r²SCAN with HSE06 band edges predicts that a Sn$_\text{Be}$ center in chalcopyrite BeSnAs$_2$ in I$\bar{4}$2d (in the growth regime where the defect forms most readily) (remark: further charges may be stable) has a formation energy with the Fermi level at midgap of 1.22 eV.